Formula	Functional	Remark	Result
cubic CoSi$_{2}$(111) on top of orthorhombic Na$_{2}$PtO$_{2}$(010)	r2SCAN+rVV10	this method failed a lab check: work of separation	work per unit area to separate the interface into two free surfaces 1.46 J/m2
trigonal CaSb$_{2}$O$_{6}$(11$\bar{2}$0) covered by tetragonal TeO$_{2}$(101)	r2SCAN+rVV10 with HSE06 band edges	-	valence band lineup (TeO$_{2}$ measured from CaSb$_{2}$O$_{6}$) 1.56 eV; conduction band lineup (TeO$_{2}$ measured from CaSb$_{2}$O$_{6}$) 0.88 eV
Mo0.5W0.5Se2 on WTeS	HSE06 with r2SCAN's spin-orbit shift	-	calculated band gap of WTeS 1.649 eV; calculated band gap of Mo$_{0.5}$W$_{0.5}$Se$_{2}$ 1.759 eV
orthorhombic YGe(001) on top of TaN(10$\bar{1}$1) [P$\bar{6}$2m]	r2SCAN+rVV10	-	work per unit area to separate the interface into two free surfaces 2.09 J/m2; minimum atom–atom distance between film and substrate 2.18 angstrom; work function of YGe minus that of TaN -0.90 eV